DFT results

compound & symmetry & case & method & remark & electronic DOS in a window of about ±0.4 eV centered on the Fermi energy [states/eV per atom] & spin polarization near the Fermi level [%] & net μ$_{spin}$ per cell [μB] & maximum site-projected spin moment [μB] \\
\hline
ScFe$_{12}$ & I4/mmm & Cr$_\text{Fe}$ defect (site 3 of 3), on 1 of 24 sublattice sites & r²SCAN & doubtful & 0.590 & -27.14 & 51.32 & 2.880 \\